| Crystal | Space group | Functional | Volume per atom [Å^3/atom] |
|---|---|---|---|
| trigonal Sr₅CaRu₃H₁₈ | #156 | r²SCAN | 11.8 |
| monoclinic Fe₂TcO₅ | #15 | r2SCAN+U | 10.4 |
| Bi4O5S | Cc | r2SCAN+rVV10 | 17.3 |
| monoclinic YScAl₂O₆ | #15 | r²SCAN | 11.7 |
| tetragonal Zr₂CuSi | #137 | r²SCAN | 17.9 |
| tetragonal Na₃Cd₄VS₈ | #81 | r2SCAN+rVV10 | 25.2 |
| trigonal Y₄MnN₅ | #156 | r²SCAN | 13.9 |
| tetragonal BiCo₂MoO₄NF₂ | #107 | r2SCAN+rVV10 | 12.5 |